Calculated properties

[r²SCAN] Y-Ni-Sn compound YNiSn [P-62m, hexagonal] (remark: metallic, and in good metals electrons carry most of the heat): Pugh ratio (K/G) = 1.73, longitudinal speed of sound = 4.92 km/s, S-wave velocity V_S = 2.81 km/s, average speed of sound = 3.12 km/s, θ_Debye = 344 K, κ_min = 0.80 W/(m K)